DFT results

Q: What does r2SCAN ΔSCF on r2SCAN+rVV10 geometries give for a surface Y atom (bonded to 5 O, and to Cl of the adsorbate; 1.5 Å below the adsorbate-free surface's top heavy atom; one of 3 alike) beside the adsorbed product of the step O-H* + TiCl4 → O-TiCl3* + HCl on hydroxylated bixbyite Y2O3(111) substrate with 3.1 × 10¹⁴ bridging OH groups/cm² (coverage 0.52 × 10¹⁴ cm⁻²) (remark: its lab check passed, but had no case like this; its calibration, in a metal, may not carry over; the product may have lower forms; less sure for a transition metal in a compound)?
A: The Y 3d5/2 BE (vs. E_vac of the adsorbate-free surface, one-point calibration to experiment) is 160.31 eV.